First-principles data

F on O's site in amorphous In-Ga-Zn oxide (In:Ga:Zn = 1:1:2), at an O site originally bonded to Zn at 1.94 Å, Zn at 2.00 Å, In at 2.12 Å, Ga at 2.14 Å, Fermi level at the conduction band minimum, against ½F2 and ½O2 by HSE06 (relaxed in HSE06) (remark: a learned potential made the glass; not checked against measurements; one site in one model; includes a lasting rearrangement of the glass) => defect formation energy, q = +1 -0.49 eV
fcc iridium (111) surface with 7.8 nitrogen atoms per square nanometer, deposited at random sites and annealed, mean of 2 samples, 102 Å² surface cell by PBEsol + Boltzmann transport (remark: the same calculation in r2SCAN missed its lab check) => 1 − p, with p the Fuchs specularity parameter (0 for specular reflection) 0.846, dρ/d(1/t) per surface in the thick-film limit 4.97 μΩ cm nm
free-standing (001) slab of polar orthorhombic (Pca21) ZrO$_2$ with 6 cation layers, polar axis c, with 1 × (3 O replaced by 2 N) on each face per 27 Å² cell, faces named by its polarization as cut by r²SCAN+rVV10 (remark: not checked against measurements; the film left that phase as it relaxed, and what it became depends on the search) => mean nearest-neighbor cation–anion distance in cation layer 1 from the polarization's positive face 2.092 Å, mean nearest-neighbor cation–anion distance in cation layer 2 from the polarization's positive face 2.147 Å, mean nearest-neighbor cation–anion distance in cation layer 3 from the polarization's positive face 2.127 Å, mean nearest-neighbor cation–anion distance in cation layer 4 from the polarization's positive face 2.135 Å, mean nearest-neighbor cation–anion distance in cation layer 5 from the polarization's positive face 2.149 Å, mean nearest-neighbor cation–anion distance in cation layer 6 from the polarization's positive face 2.083 Å
B4 ZnO, Cu–vacancy complex ($\mathrm{Cu_{Zn}}$–$\mathrm{V_{Zn}}$), charge 0, spin 3/2, about C1 symmetry, nucleus: Cu with 4 O at 1.82 to 1.94 Å, part of the defect and with the most spin by PBEsol on HSE06 geometries (remark: transition-metal guests' couplings missed their lab check; another electronic state than HSE06's; sensitive to the k-mesh; much of the isotropic part may be the PAW potential's error; rough, as it's sensitive to the k-mesh; the orbital term is left out, and may be large) => isotropic ⁶³Cu HFCC -93.2 MHz
bare Ru(0001), reaction Ru(tmm)(CO)3 → Ru(tmm)(CO)2* + CO* (Ru(tmm)(CO)3 = tricarbonyl(trimethylenemethane)ruthenium) at a full inhibitor layer of C6H6 (bound by C6H6 → C6H6*; 2.5 per nm²), less one molecule per cell,, 1.57 nm² cell, gas at 10 Pa by transition-state theory on r²SCAN+rVV10 (remark: not checked against measurements; the product can fall back, so it assumes a further step that takes 1 s; with estimated vibrations) => lg(r$_{net}$ / s⁻¹) per site, competing pathways excluded, T = 150 °C 3.9, lg(r$_{net}$ / s⁻¹) per site, competing pathways excluded, T = 250 °C 3.3, lg(r$_{net}$ / s⁻¹) per site, competing pathways excluded, T = 350 °C 2.8
(0001) surface of β-Si$_3$N$_4$ bearing 6.0 Si-H bonds and 6.0 NH groups per square nanometer, RuO4 adsorbed, 1.50 nm² cell by r²SCAN+rVV10 (remark: an electron probably moves on adsorption) => Δμ$_z$ of the cell on adsorption, with z along the outward normal and positive meaning positive end outward -0.31 e Å, adsorption-energy ZPE correction 0.00 eV, entropy change on adsorption (harmonic approximation, 250 °C, 1 bar) -136 J/(mol K)
SiOCH, modeled as methylated amorphous SiO$_2$ with 2.8 Si-CH$_3$ and 1.4 OH per nm², reaction O-H* + SiMe2(nBu)(NMe2) → O-SiMe2(nBu)* + HNMe2 (SiMe2(nBu)(NMe2) = butyl(dimethylamino)dimethylsilane), 1.45 nm² cell, gas at 10 Pa by transition-state theory on optB88-vdW//r²SCAN+rVV10 (remark: not checked against measurements; one patch of a glass that a learned potential made; the slab may have a lower form) => 250 °C desorption rate constant of the gaseous product, as log10(k/s⁻¹) 13.0
amorphous InGaZnO$_4$ quenched at 3 K/ps, O atom (bonded to 2 In, 1 Ga and 1 Zn; 3.43 Å from the defect) at an O vacancy holding two H (charge 0; as two H on metals; the missing O was bonded to 1 In, 1 Ga and 1 Zn; nearest metals Zn at 2.1 Å, In at 2.1 Å, Zn at 2.7 Å, Ga at 3.0 Å and Ga at 3.1 Å) by HSE06 on r²SCAN geometries (remark: such values missed their lab check; a learned potential made the glass) => ¹⁷O C_Q 2.21 MHz
polar dissociation of an isolated MoO$_2$H molecule to Mo(O)H⁺ and O⁻ by electron impact by ωB97M-V//ωB97X-D3(BJ) (remark: not checked against measurements) => minimum energy thermochemically required for the reaction at 0 K 12.68 eV
amorphous In-Zn oxide (In:Zn = 1:2), O atom (of a hydroxyl; neighbours Zn at 2.04 Å (which has 4 O), In at 2.17 Å (6 O), In at 2.24 Å (5 O); H at 0.979 Å; 0.98 Å from the defect) at interstitial H (charge +1; as a hydroxyl; nearest metals Zn at 2.5 Å, In at 2.5 Å, In at 2.7 Å, In at 2.7 Å and In at 2.8 Å) by LAK on r²SCAN geometries (remark: such values missed their lab check; a learned potential made the glass) => ¹⁷O C_Q -6.15 MHz, EFG tensor asymmetry 0.33
the gas-phase dissociation MnO2F → MnOF + O by CCSD(T)//ωB97X-D3(BJ) (remark: not checked against measurements; some of this molecule's thresholds have a large triples correction; a ground state's spin is unsure; spin-contaminated) => D_0 4.17 eV
reaction AlCl$_2$⁺(g) → AlCl(g) + Cl⁺(g) by ωB97M-V//ωB97X-D3(BJ) (remark: not checked against measurements) => dissociation energy D_0 8.09 eV